orthorhombic TbIrSe3 [Cmcm]
functional: the study of doping limits (r2SCAN+rVV10, against HSE06's band edges)
CBM energy minus n-type Fermi-level pinning energy: -0.20 eV
Fermi-level limit for hole doping, measured upward from the top of the valence band: -0.90 eV

BiNbO4 [Pnna]
functional: the study of doping limits (r2SCAN, against HSE06's band edges)
CBM energy minus n-type Fermi-level pinning energy: 0.86 eV
Fermi-level limit for hole doping, measured upward from the top of the valence band: 1.46 eV

rhombohedral InGaO3 [R-3]
functional: the study of doping limits (r2SCAN, against HSE06's band edges)
CBM energy minus n-type Fermi-level pinning energy: -1.11 eV
Fermi-level limit for hole doping, measured upward from the top of the valence band: 1.36 eV

monoclinic GaAl2Sb3 [Cc]
functional: the study of doping limits (r2SCAN+rVV10, against HSE06's band edges)
CBM energy minus n-type Fermi-level pinning energy: 0.16 eV
Fermi-level limit for hole doping, measured upward from the top of the valence band: -0.64 eV
doping limit (lesser of n-type and p-type): -0.64 eV

LiInP2Se6 [P-31c]
functional: the study of doping limits (r2SCAN+rVV10, against HSE06's band edges)
CBM energy minus n-type Fermi-level pinning energy: 0.29 eV

Cd5SeS4 [R3m]
functional: the study of doping limits (r2SCAN, against HSE06's band edges)
CBM energy minus n-type Fermi-level pinning energy: -0.85 eV
Fermi-level limit for hole doping, measured upward from the top of the valence band: -0.20 eV

thoreaulite (SnTa2O6)
functional: the study of doping limits (r2SCAN, against HSE06's band edges)
CBM energy minus n-type Fermi-level pinning energy: 0.84 eV

K2TiS3 [C2/c]
functional: the study of doping limits (r2SCAN+rVV10, against HSE06's band edges)
CBM energy minus n-type Fermi-level pinning energy: -0.38 eV

half-Heusler ZrPdGe [F-43m]
functional: the study of doping limits (r2SCAN+rVV10, against HSE06's band edges)
CBM energy minus n-type Fermi-level pinning energy: -0.61 eV

AgCuZrTe3 [C2/m]
functional: the study of doping limits (r2SCAN+rVV10, against HSE06's band edges)
CBM energy minus n-type Fermi-level pinning energy: 0.20 eV
Fermi-level limit for hole doping, measured upward from the top of the valence band: -0.17 eV

monoclinic LiZn6Al17Te32 [P2]
functional: the study of doping limits (r2SCAN, against HSE06's band edges)
CBM energy minus n-type Fermi-level pinning energy: 0.80 eV
Fermi-level limit for hole doping, measured upward from the top of the valence band: 0.83 eV
doping limit (lesser of n-type and p-type): 0.80 eV

Bi14O20(SO4) [Cm]
functional: the study of doping limits (r2SCAN, against HSE06's band edges)
CBM energy minus n-type Fermi-level pinning energy: 1.15 eV
Fermi-level limit for hole doping, measured upward from the top of the valence band: 1.39 eV

Ti(CN2)2 [Pn-3m]
functional: the study of doping limits (r2SCAN, against HSE06's band edges)
CBM energy minus n-type Fermi-level pinning energy: -0.42 eV

monoclinic MgGa2S4 (magnesium thiogallate) [C2/c]
functional: the study of doping limits (r2SCAN, against HSE06's band edges)
CBM energy minus n-type Fermi-level pinning energy: 0.68 eV
Fermi-level limit for hole doping, measured upward from the top of the valence band: 0.78 eV

monoclinic Ag2HgSnTeS3 [Cm]
functional: the study of doping limits (r2SCAN+rVV10, against HSE06's band edges)
CBM energy minus n-type Fermi-level pinning energy: -0.05 eV
Fermi-level limit for hole doping, measured upward from the top of the valence band: 0.16 eV
larger of the n-type and p-type doping limits: 0.16 eV

orthorhombic Sb2SeS2 [Pnma]
functional: the study of doping limits (r2SCAN+rVV10, against HSE06's band edges)
CBM energy minus n-type Fermi-level pinning energy: 0.04 eV
Fermi-level limit for hole doping, measured upward from the top of the valence band: -0.36 eV

orthorhombic Y2SeS2 [Immm]
functional: the study of doping limits (r2SCAN+rVV10, against HSE06's band edges)
CBM energy minus n-type Fermi-level pinning energy: -0.77 eV
Fermi-level limit for hole doping, measured upward from the top of the valence band: 0.96 eV

Mg5InGa6Al3Te20 [C2]
functional: the study of doping limits (r2SCAN, against HSE06's band edges)
CBM energy minus n-type Fermi-level pinning energy: 0.77 eV
Fermi-level limit for hole doping, measured upward from the top of the valence band: 1.05 eV
doping limit (lesser of n-type and p-type): 0.77 eV

rhombohedral Sn4TeSe7 [R3m]
functional: the study of doping limits (r2SCAN+rVV10, against HSE06's band edges)
CBM energy minus n-type Fermi-level pinning energy: -1.19 eV

tetragonal Ca2ZnGaAsO3 [P4/nmm]
functional: the study of doping limits (r2SCAN, against HSE06's band edges)
CBM energy minus n-type Fermi-level pinning energy: 0.70 eV

cubic Cd4Be3Si3O12Te [P-43n]
functional: the study of doping limits (r2SCAN, against HSE06's band edges)
CBM energy minus n-type Fermi-level pinning energy: 0.05 eV

LiBaCuSiTe4 [I-4]
functional: the study of doping limits (r2SCAN, against HSE06's band edges)
CBM energy minus n-type Fermi-level pinning energy: 0.81 eV

monoclinic Sb4As2Se3 [C2/m]
functional: the study of doping limits (r2SCAN+rVV10, against HSE06's band edges)
CBM energy minus n-type Fermi-level pinning energy: 0.15 eV
Fermi-level limit for hole doping, measured upward from the top of the valence band: -0.05 eV

Cu2HgSnTe2Se2 [C2]
functional: the study of doping limits (r2SCAN+rVV10, against HSE06's band edges)
CBM energy minus n-type Fermi-level pinning energy: -0.02 eV
Fermi-level limit for hole doping, measured upward from the top of the valence band: -0.05 eV

InGaTe2 [Cm]
functional: the study of doping limits (r2SCAN+rVV10, against HSE06's band edges)
CBM energy minus n-type Fermi-level pinning energy: -0.04 eV
Fermi-level limit for hole doping, measured upward from the top of the valence band: -0.12 eV

orthorhombic Ru3SeS5 [Pmn21]
functional: the study of doping limits (r2SCAN, against HSE06's band edges)
CBM energy minus n-type Fermi-level pinning energy: -0.75 eV
Fermi-level limit for hole doping, measured upward from the top of the valence band: -0.66 eV

orthorhombic Ga2Sn2S5 [Pna21]
functional: the study of doping limits (r2SCAN, against HSE06's band edges)
CBM energy minus n-type Fermi-level pinning energy: 0.75 eV
Fermi-level limit for hole doping, measured upward from the top of the valence band: 0.27 eV
doping limit (lesser of n-type and p-type): 0.27 eV

Cs2GeTeSe2 [C2/m]
functional: the study of doping limits (r2SCAN+rVV10, against HSE06's band edges)
CBM energy minus n-type Fermi-level pinning energy: -0.29 eV

monoclinic Nb2O3(CO3)2 [C2/m]
functional: the study of doping limits (r2SCAN, against HSE06's band edges)
CBM energy minus n-type Fermi-level pinning energy: -0.19 eV

trigonal Ga2ZrSe4 [P3m1]
functional: the study of doping limits (r2SCAN+rVV10, against HSE06's band edges)
CBM energy minus n-type Fermi-level pinning energy: -2.36 eV

GaGe2Sb [I-42d]
functional: the study of doping limits (r2SCAN+rVV10, against HSE06's band edges)
CBM energy minus n-type Fermi-level pinning energy: 0.41 eV
Fermi-level limit for hole doping, measured upward from the top of the valence band: -0.39 eV

Li4CdGe2TeSe6 [C2]
functional: the study of doping limits (r2SCAN, against HSE06's band edges)
CBM energy minus n-type Fermi-level pinning energy: 0.97 eV
Fermi-level limit for hole doping, measured upward from the top of the valence band: 0.97 eV
doping limit (lesser of n-type and p-type): 0.97 eV